free-standing Hf0.5Zr0.5O2 slab (parent phase: tetragonal P42/nmc, orientation: (001), cation layers: 6), 3.6 × 3.6 × 5.2 Å cell setting, Hf/Zr ordered in alternate layers, 1 excess O bound as peroxide per 26 Å² of each surface
functional: r²SCAN on r²SCAN+rVV10 geometries
remark: not checked against measurements; the bare film is only metastable; it may have no barrier to the lower form; only metastable
energy change on O2 uptake by the bare film to form peroxide, per oxygen atom added (negative if favored): 0.062 eV

a free-standing (101) film of 5 cation layers cut from tetragonal (P42/nmc) HfO2, indexed on a 3.6 × 3.6 × 5.2 Å cell, with 4 × (O added as a peroxide) on each face per 45 Å² cell
functional: r²SCAN on r²SCAN+rVV10 geometries
remark: not checked against measurements; the bare film is only metastable; it may have no barrier to the lower form; only metastable
energy change on O2 uptake by the bare film to form peroxide, per oxygen atom added (negative if favored): 0.618 eV

free-standing ZrO2 slab (parent phase: tetragonal P42/nmc, orientation: (001), cation layers: 6), Miller indices referred to a 3.6 × 3.6 × 5.2 Å cell, 4 H2O adsorbed per 26 Å² surface cell on each side
functional: one-shot HSE06 on r²SCAN+rVV10 orbitals and geometries
remark: the same calculation in r2SCAN+rVV10 missed its lab check; the bare film is only metastable; it may have no barrier to the lower form; only metastable
adsorption energy per H2O relative to the bare film (negative if favorable): -0.704 eV